Cs2PtH6 (Fm-3m): theory against experiment

Lattice constant a: calculated: PBEsol 8.839 Å; HSE06 9.002 Å | lab: 8.95 Å